Simulation summary

PET-OMat-S (machine-learned potential) run on KBiS2 (R-3m), (10-10) surface, 3.6 Å film finished: surface formation energy = 0.4 J m⁻²
GGA-PBEsol run on Al2Ti (Cmmm), (100) slab, 3.9 Å thick layer finished: surface formation energy = 1.9 J m⁻²